Compound & Space group & observed & Functional & Remark & Result \\
\hline
orthorhombic OsOCl$_{2}$ & #71 & - & r2SCAN+rVV10 and HSE06 & - & clamped-ion dielectric permittivity ε(∞) 13.1; lattice contribution to the static dielectric constant 4.68; refr. index 3.61; n$_{max}$ − n$_{min}$ 3.498; reflectance R (hν < E$_{g}$) 0.321; high-frequency polarizability α$_{∞}$ 13.9 Å³ per formula unit \\
monoclinic BaPd(SO$_{4}$)$_{2}$ & #12 & - & HSE06 & - & clamped-ion dielectric permittivity ε(∞) 2.69; refr. index 1.64; n$_{max}$ − n$_{min}$ 0.217; reflectance R (hν < E$_{g}$) 0.059; high-frequency polarizability α$_{∞}$ 16.2 Å³ per formula unit \\
Bi7Ta3O18 & C2/m & - & r2SCAN & has imaginary modes & clamped-ion dielectric permittivity ε(∞) 5.73; refr. index 2.39; n$_{max}$ − n$_{min}$ 0.108; reflectance R (hν < E$_{g}$) 0.169; high-frequency polarizability α$_{∞}$ 59.7 Å³ per formula unit; highest longitudinal-optic (LO) polar mode frequency 877 cm⁻¹ \\
triclinic Gd$_{6}$CoCl$_{10}$ (gadolinium cobalt chloride) & #2 & - & r2SCAN+rVV10 and HSE06 & - & clamped-ion dielectric permittivity ε(∞) 4.90; lattice contribution to the static dielectric constant 3.70; refr. index 2.21; n$_{max}$ − n$_{min}$ 0.275; reflectance R (hν < E$_{g}$) 0.143; high-frequency polarizability α$_{∞}$ 63.1 Å³ per formula unit \\
monoclinic Sr$_{2}$PtRuO$_{6}$ (strontium platinum ruthenium oxide) & #12 & - & HSE06 & - & clamped-ion dielectric permittivity ε(∞) 7.01; refr. index 2.65; n$_{max}$ − n$_{min}$ 0.678; reflectance R (hν < E$_{g}$) 0.204; high-frequency polarizability α$_{∞}$ 21.6 Å³ per formula unit \\
SrZn3(CO3)4 & R32 & - & HSE06 & - & clamped-ion dielectric permittivity ε(∞) 2.90; refr. index 1.70; n$_{max}$ − n$_{min}$ 0.185; reflectance R (hν < E$_{g}$) 0.067; high-frequency polarizability α$_{∞}$ 19.5 Å³ per formula unit \\
triclinic MoF$_{4}$ (molybdenum fluoride) & #1 & - & r2SCAN+U+rVV10 and HSE06 & - & clamped-ion dielectric permittivity ε(∞) 2.79; lattice contribution to the static dielectric constant 2.97; refr. index 1.67; n$_{max}$ − n$_{min}$ 0.219; reflectance R (hν < E$_{g}$) 0.063; high-frequency polarizability α$_{∞}$ 5.49 Å³ per formula unit \\
1212-type TlBa$_{2}$YCu$_{2}$O$_{7}$ & - & - & HSE06 & - & clamped-ion dielectric permittivity ε(∞) 4.95; refr. index 2.23; n$_{max}$ − n$_{min}$ 0.098; reflectance R (hν < E$_{g}$) 0.144; high-frequency polarizability α$_{∞}$ 25.2 Å³ per formula unit \\
orthorhombic BiMn$_{2}$O$_{2}$(AsO$_{4}$) & #62 & - & HSE06 & - & clamped-ion dielectric permittivity ε(∞) 3.76; refr. index 1.94; n$_{max}$ − n$_{min}$ 0.121; reflectance R (hν < E$_{g}$) 0.102; high-frequency polarizability α$_{∞}$ 16.0 Å³ per formula unit \\
orthorhombic Cr$_{2}$SnTeO$_{8}$ & #65 & - & r2SCAN+U and HSE06 & - & clamped-ion dielectric permittivity ε(∞) 4.40; lattice contribution to the static dielectric constant 6.11; refr. index 2.10; n$_{max}$ − n$_{min}$ 0.176; reflectance R (hν < E$_{g}$) 0.126; high-frequency polarizability α$_{∞}$ 16.5 Å³ per formula unit \\
monoclinic LiY$_{3}$Si$_{2}$O$_{8}$F$_{2}$ & #15 & - & HSE06 & - & clamped-ion dielectric permittivity ε(∞) 2.99; refr. index 1.73; n$_{max}$ − n$_{min}$ 0.033; reflectance R (hν < E$_{g}$) 0.072; high-frequency polarizability α$_{∞}$ 18.0 Å³ per formula unit \\
tetragonal HoAgSe$_{2}$ (holmium silver selenide) & #109 & - & r2SCAN & has imaginary modes & clamped-ion dielectric permittivity ε(∞) 7.92; refr. index 2.81; n$_{max}$ − n$_{min}$ 0.156; reflectance R (hν < E$_{g}$) 0.226; high-frequency polarizability α$_{∞}$ 16.2 Å³ per formula unit; highest longitudinal-optic (LO) polar mode frequency 216 cm⁻¹ \\
La3YO6 & Ia-3 & - & HSE06 & - & clamped-ion dielectric permittivity ε(∞) 3.69; refr. index 1.92; n$_{max}$ − n$_{min}$ 0.000; reflectance R (hν < E$_{g}$) 0.099; high-frequency polarizability α$_{∞}$ 19.8 Å³ per formula unit \\
orthorhombic BaLa$_{2}$Ti$_{3}$O$_{10}$ (barium lanthanum titanium oxide) & #63 & - & r2SCAN & - & clamped-ion dielectric permittivity ε(∞) 4.98; lattice contribution to the static dielectric constant 71.5; refr. index 2.23; n$_{max}$ − n$_{min}$ 0.108; reflectance R (hν < E$_{g}$) 0.145; high-frequency polarizability α$_{∞}$ 29.0 Å³ per formula unit \\
trigonal CaAl$_{12}$Si$_{4}$O$_{27}$ & #147 & - & r2SCAN & - & clamped-ion dielectric permittivity ε(∞) 3.06; lattice contribution to the static dielectric constant 8.44; refr. index 1.75; n$_{max}$ − n$_{min}$ 0.000; reflectance R (hν < E$_{g}$) 0.074; high-frequency polarizability α$_{∞}$ 37.9 Å³ per formula unit \\
rhombohedral LiRuF$_{6}$ (lithium ruthenium fluoride) & #148 & - & r2SCAN and HSE06 & - & clamped-ion dielectric permittivity ε(∞) 2.47; lattice contribution to the static dielectric constant 3.46; refr. index 1.57; n$_{max}$ − n$_{min}$ 0.003; reflectance R (hν < E$_{g}$) 0.050; high-frequency polarizability α$_{∞}$ 7.74 Å³ per formula unit \\
SrIn2P2 & P63/mmc & - & HSE06 & - & clamped-ion dielectric permittivity ε(∞) 9.60; refr. index 3.10; n$_{max}$ − n$_{min}$ 0.087; reflectance R (hν < E$_{g}$) 0.262; high-frequency polarizability α$_{∞}$ 23.1 Å³ per formula unit \\
orthorhombic CaAu$_{2}$SiTe$_{4}$ & #23 & - & HSE06 & - & clamped-ion dielectric permittivity ε(∞) 8.14; refr. index 2.85; n$_{max}$ − n$_{min}$ 0.515; reflectance R (hν < E$_{g}$) 0.231; high-frequency polarizability α$_{∞}$ 41.1 Å³ per formula unit \\
monoclinic RbHTeOF$_{4}$ & #15 & - & r2SCAN & - & clamped-ion dielectric permittivity ε(∞) 2.25; lattice contribution to the static dielectric constant 3.49; refr. index 1.50; n$_{max}$ − n$_{min}$ 0.043; reflectance R (hν < E$_{g}$) 0.040; high-frequency polarizability α$_{∞}$ 9.23 Å³ per formula unit \\
zinc-blende GaN & #216 & electronic permittivity = 5.35 (zinc blende, single crystal, 300 K), refractive index = 2.3 (sphalerite, 298 K, average between LO phonon and gap (n infinity)) & HSE06 & - & clamped-ion dielectric permittivity ε(∞) 5.18; refr. index 2.28; n$_{max}$ − n$_{min}$ 0.000; reflectance R (hν < E$_{g}$) 0.152; high-frequency polarizability α$_{∞}$ 3.16 Å³ per formula unit \\
trigonal CaBr$_{2}$·6H$_{2}$O & #150 & - & HSE06 & - & clamped-ion dielectric permittivity ε(∞) 2.52; refr. index 1.59; n$_{max}$ − n$_{min}$ 0.047; reflectance R (hν < E$_{g}$) 0.051; high-frequency polarizability α$_{∞}$ 17.6 Å³ per formula unit \\
rosiaite-type CaSb$_{2}$O$_{6}$ & - & - & r2SCAN & - & clamped-ion dielectric permittivity ε(∞) 3.36; lattice contribution to the static dielectric constant 5.56; refr. index 1.83; n$_{max}$ − n$_{min}$ 0.179; reflectance R (hν < E$_{g}$) 0.086; high-frequency polarizability α$_{∞}$ 12.7 Å³ per formula unit \\
rhombohedral LiGaSiO$_{4}$ & #146 & - & r2SCAN & - & clamped-ion dielectric permittivity ε(∞) 2.68; lattice contribution to the static dielectric constant 3.06; refr. index 1.64; n$_{max}$ − n$_{min}$ 0.020; reflectance R (hν < E$_{g}$) 0.058; high-frequency polarizability α$_{∞}$ 6.96 Å³ per formula unit \\
tetragonal CaAg$_{2}$V$_{4}$O$_{12}$ (calcium silver vanadium oxide) & #125 & - & HSE06 & - & clamped-ion dielectric permittivity ε(∞) 4.13; refr. index 2.03; n$_{max}$ − n$_{min}$ 0.017; reflectance R (hν < E$_{g}$) 0.116; high-frequency polarizability α$_{∞}$ 32.4 Å³ per formula unit \\
tetragonal WOCl$_{3}$ & #136 & - & r2SCAN+U+rVV10 and PBEsol+U & has imaginary modes & clamped-ion dielectric permittivity ε(∞) 4.41; refr. index 2.10; n$_{max}$ − n$_{min}$ 0.340; reflectance R (hν < E$_{g}$) 0.126; high-frequency polarizability α$_{∞}$ 14.1 Å³ per formula unit; highest longitudinal-optic (LO) polar mode frequency 828 cm⁻¹ \\
triclinic Na$_{4}$GeO$_{4}$ & #2 & - & HSE06 & - & clamped-ion dielectric permittivity ε(∞) 2.46; refr. index 1.57; n$_{max}$ − n$_{min}$ 0.010; reflectance R (hν < E$_{g}$) 0.049; high-frequency polarizability α$_{∞}$ 9.46 Å³ per formula unit \\
Ba3Sr3As4P2 & P-62m & - & HSE06 & - & clamped-ion dielectric permittivity ε(∞) 7.16; refr. index 2.68; n$_{max}$ − n$_{min}$ 0.593; reflectance R (hν < E$_{g}$) 0.208; high-frequency polarizability α$_{∞}$ 62.2 Å³ per formula unit \\
MnInAlTe4 & I-4 & - & r2SCAN+rVV10 and PBEsol+U & - & clamped-ion dielectric permittivity ε(∞) 8.44; lattice contribution to the static dielectric constant 2.52; refr. index 2.91; n$_{max}$ − n$_{min}$ 0.033; reflectance R (hν < E$_{g}$) 0.238; high-frequency polarizability α$_{∞}$ 39.5 Å³ per formula unit \\
monoclinic YSnF$_{7}$ (yttrium tin fluoride) & #4 & - & HSE06 & - & clamped-ion dielectric permittivity ε(∞) 2.09; refr. index 1.45; n$_{max}$ − n$_{min}$ 0.010; reflectance R (hν < E$_{g}$) 0.033; high-frequency polarizability α$_{∞}$ 8.56 Å³ per formula unit \\
rhombohedral KSmTe$_{2}$ (potassium samarium telluride) & #166 & - & HSE06 & - & clamped-ion dielectric permittivity ε(∞) 5.87; refr. index 2.42; n$_{max}$ − n$_{min}$ 0.380; reflectance R (hν < E$_{g}$) 0.173; high-frequency polarizability α$_{∞}$ 21.3 Å³ per formula unit \\
tetragonal Sr$_{2}$MnO$_{4}$ (strontium manganese oxide) & #139 & - & r2SCAN+U and PBEsol+U & - & clamped-ion dielectric permittivity ε(∞) 6.31; lattice contribution to the static dielectric constant 16.7; refr. index 2.51; n$_{max}$ − n$_{min}$ 0.276; reflectance R (hν < E$_{g}$) 0.185; high-frequency polarizability α$_{∞}$ 13.7 Å³ per formula unit \\
trigonal KLaFe(CN)$_{6}$ & #163 & - & HSE06 & - & clamped-ion dielectric permittivity ε(∞) 2.79; refr. index 1.67; n$_{max}$ − n$_{min}$ 0.009; reflectance R (hν < E$_{g}$) 0.063; high-frequency polarizability α$_{∞}$ 24.4 Å³ per formula unit \\